Calculated properties

Task: estimate the r²SCAN result for a V_Ga–H complex near the a-Al₂O₃/a-InGaZnO₄ interface (2.2 Å into the a-InGaZnO₄ from interface 1) (remark: one site in one model; a metastable level in HSE06; the glass itself may hold the carrier; the passivant doesn't stay bonded at the defect; includes a wider rearrangement of the stack; an unsure charge correction; its depth differs with its charge; the same calculation in HSE06 missed its lab check).
Answer: transition level above valence band of amorphous InGaZnO4 (0/-1) 1.07 eV and transition level above valence band of amorphous InGaZnO4 (-1/-2) 0.61 eV

Q: What does r²SCAN give for O vacancy in the vicinity of the a-InGaZnO₄/a-SiO₂ interface (2.2 Å into the a-InGaZnO₄ from interface 1) (remark: one site in one model; a metastable level in HSE06; the glass itself may hold the carrier; the same calculation in HSE06 missed its lab check)?
A: The transition level above valence band of amorphous InGaZnO4 (+1/0) is 0.99 eV.